DFT results

Within r²SCAN+rVV10, orthorhombic Pd$_{2}$Ag$_{4}$Sn in #65 is found to have a density of 10.81 g cm⁻³, an E$_{hull}$ (compound itself excluded from the hull) of 47 meV per atom, a cohesion energy of 3.77 eV atom⁻¹ and a density of states at the Fermi level of 0.32 per eV per atom.
trigonal Rb$_{3}$K(TeO$_{3}$)$_{2}$ in #147 was studied in r²SCAN+rVV10, where its magnetic moment equals 0.00 μ_B/atom.